| formula | symmetry | case | functional | net moment [μB/atom] |
|---|---|---|---|---|
| VS2 | - | isolated sheet | DFT (LDA) | 0.17 |
| orthorhombic TaMnB2 | Amm2, No. 38 | under biaxial strain of +0.75% in the (010) plane | DFT-r2SCAN | 0.56 |
| hexagonal NiAl | P-6m2, No. 187 | with the lattice vectors of AgAl | DFT-PBEsol | 0.00 |
| cubic MoO2 | Fm-3m, No. 225 | with the lattice vectors of RhO2 | WC | 0.66 |